Calculated properties

We ran DFT-HSE06 on a vacancy of O in HfO2 (space group Pca21) (in its lowest form at each charge) (remark: not checked against measurements) and found that its lowest of the three principal elastic dipole components, charge +2, Fermi level pinned to the VBM (positive = lattice dilation) is -5.7 eV, its elastic dipole P_mid (intermediate eigenvalue, positive for outward expansion of the crystal), charge +2, EF = VBM is 1.2 eV and its P_max(q = +2, EF = E_VBM), largest eigenvalue of the elastic dipole tensor (positive = expansion) is 8.4 eV.